First-principles data

compound, system, functional, shortest center-to-ligand Si-F distance [Å], maximum centre-to-ligand Si–F distance [Å], shortest center-to-ligand Si-N distance [Å], maximum centre-to-ligand Si–N distance [Å], narrowest F–Si–F angle [degrees], largest fluorine–silicon–fluorine bond angle [degrees]
gaseous SiF3(iPr-amd), "name: (N,N'-diisopropylacetamidinato)trifluorosilane", ωB97X-D3(BJ), 1.607, 1.628, 1.797, 1.975, 97, 114